DFT results

Q: What does r2SCAN give for a (0001)-oriented rhombohedral HfNbC₂ surface [R3̄m] (terminated by half a plane of Hf, with C beneath)?
A: The surface energy is 3.99 J/m2.

Task: estimate the r²SCAN+rVV10 result for a (401̄)-oriented monoclinic Ta₂PtS₆ surface [C2/m] (S-terminated, with S, Ta, S and Pt beneath).
Answer: tensile surface stress averaged over directions 0.5 N/m

Q: What does r2SCAN give for the (0001) surface of UCoGa [P-62m] (ending in Co2Ga3 over U3Co)?
A: The work function is 4.74 eV.

Task: estimate the r2SCAN result for the (100) surface of LiSr4B3N6 [Im-3m] (ending in half a plane of Sr over N, from the bulk band edges) (remark: The ionisation energy lies outside the usual range, so it may be wrong).
Answer: ionization potential 1.58 eV

Q: What does r2SCAN give for a (130)-oriented orthorhombic BaTiSeS₂ surface [C222₁] (terminated by Se (out of SeS), with S (out of SeS) and Ba₂Ti₂S₂ beneath)?
A: The work function is 5.07 eV.

Q: What does HSE06 give for the (110) surface of C4H8CuN4O8 [C2/c] (ending in 2 H over O, from the bulk band edges)?
A: The electron affinity is 3.18 eV.

Q: What does r²SCAN+rVV10 give for the (001) surface of C12H8Ca2O6 [P21/c] (ending in H2O (out of C2H2O) over CaC2H, C, 2 C (out of C2H2O) and CO2, from the bulk band edges)?
A: The electron affinity is 3.00 eV.

Q: What does HSE06 give for interstitial Al in rhombohedral Al4C3 [R-3m] (remark: further charges may be stable)?
A: The transition level above valence band (+3/+2) is 1.02 eV, the transition level below conduction band (+3/+2) is 1.14 eV, the transition level above valence band (+2/+1) is 1.49 eV, the transition level below conduction band (+2/+1) is 0.67 eV, the transition level above valence band (+1/0) is 2.14 eV and the transition level below conduction band (+1/0) is 0.02 eV.